crystal, system, method, remark, result
fragmentation of adsorbed Mo(C6H6) into one Mo adatom and adsorbed C6H6 on Mo(321) already carrying 16.2 O adatoms per square nanometer, lateral cell area: 1.11 nm², RPBE//rev-vdW-DF2, "the surface itself rearranges; the layer rearranges into a higher form than its reference, and a lower one may exist; a lower path may have been missed; only an estimate, as no saddle converged; the top lies below the separated reactants or products", reverse activation barrier from the separately adsorbed products -0.40 eV
HCOOH(a) → HCO(a) + OH(a) on Ru(0001) precovered with 2.9 × 10¹⁴ CH2CHCH2/cm², lateral cell area: 1.02 nm², optB88-vdW//rev-vdW-DF2, the same calculation in rev-vdW-DF2 missed its lab check on clean surfaces' barriers; an adsorbed state may be short-lived, reverse activation barrier from the separately adsorbed products 0.55 eV
reaction Si3H8* → SiH3SiH2SiH2* + H* on Si-terminated NbSi2(10-12) precovered with 3.9 N(CH3)2 per nm², lateral cell area: 1.53 nm², optB88-vdW//rev-vdW-DF2, "the same calculation in rev-vdW-DF2 missed its lab check on clean surfaces' barriers; the layer rearranges into a higher form than its reference, and a lower one may exist; an adsorbate has partly split; an adsorbed state may be short-lived; the surface itself rearranges", reverse activation barrier from the separately adsorbed products 0.79 eV
bond-breaking step CH3CH2OH* → CH3CH2O* + hydrogen adatom on rhodium (111) with a preadsorbed PF3 density of 3.0 nm⁻², lateral cell area: 1.01 nm², RPBE//rev-vdW-DF2, -, "reverse activation barrier from the separately adsorbed products 0.94 eV; transition-state destabilisation relative to the clean surface, both energies referenced to the gas (positive = less stable) 0.07 eV"
reaction CpH* → (Cp)* + H* on Ni-terminated δ-Ni2Si(100) (axes b < a < c) precovered with 15.3 Si per nm², lateral cell area: 1.05 nm², RPBE//rev-vdW-DF2, the surface itself rearranges, reverse activation barrier from the separately adsorbed products 0.81 eV
the reaction Co(iPr-dad)2* → Co(iPr-dad)* + iPr-dad* on Co/Si-terminated CoSi(100) precovered with 15.4 Si per nm², "1.56 nm² cell, iPr-dad: 1,4-diisopropyl-1,4-diazabutadiene", RPBE//rev-vdW-DF2, "the surface itself rearranges; the layer rearranges into a higher form than its reference, and a lower one may exist; an adsorbed state may be short-lived; the barrier may be far too high, as the path may not begin at the reactant's lowest pose; the layer is metastable; only an estimate, as no saddle converged", reverse activation barrier from the separately adsorbed products 3.69 eV
"Si3H8(ads) → SiH3SiH2(ads) + SiH3(ads) on Mo3Si(110) (Si termination, F precoverage 14.8 nm⁻²)", lateral cell area: 1.35 nm², r2SCAN+rVV10//rev-vdW-DF2, "the same calculation in rev-vdW-DF2 missed its lab check on clean surfaces' barriers; the surface itself rearranges; the layer rearranges into a higher form than its reference, and a lower one may exist; the layer rearranges into a lower form than its reference; the layer has a lower arrangement that the search missed; counts from the reactant's rearranged layer; the top may be too high, as its layer is in a higher form than the reactant's; may include a further rebuilding of the surface; the barrier may be too low, as DFT didn't follow the whole path; an earlier saddle may be higher", reverse activation barrier from the separately adsorbed products 3.27 eV
fluorine-assisted abstraction BH3* + F* → BH2* + HF* on Ir(211) precovered with 12.8 F per nm², lateral cell area: 1.09 nm², RPBE//rev-vdW-DF2, "a bond is so stretched that an adsorbate may be little more than its pieces; the layer rearranges into a higher form than its reference, and a lower one may exist; an adsorbed state may be short-lived", reverse activation barrier from the separately adsorbed products 1.89 eV
"transfer of one iodine atom from SiH2I2* to the surface, leaving SiH2I*, on Cl-modified NiSi(111) (Ni/Si-terminated, 6.9 preadsorbed Cl/nm²)", lateral cell area: 1.16 nm², RPBE//rev-vdW-DF2, "the barrier may be too low, as DFT didn't follow the whole path", reverse activation barrier from the separately adsorbed products 1.46 eV; transition-state energy relative to the gas-phase reactant 2.34 eV
surface step H2* → 2 H* over the Si-terminated (112) facet of the tetragonal polymorph of WSi2 carrying 9.6 N per nm², lateral cell area: 1.24 nm², optB88-vdW//rev-vdW-DF2, "the same calculation in rev-vdW-DF2 missed its lab check on clean surfaces' barriers; the surface itself rearranges; the layer has a lower arrangement that the search missed; counts from the reactant's rearranged layer; the top may be too high, as its layer is in a higher form than the reactant's; may include a further rebuilding of the surface", reverse activation barrier from the separately adsorbed products 4.42 eV